Computed values

aluminum antimonide (AlSb) (F-43m), (110) facet, film thickness 11.0 Å by HSE06@PBE => calculated band gap 1.14 eV [measured: bulk AlSb (zincblende, F-43m): band gap 1.58 eV (300 K)]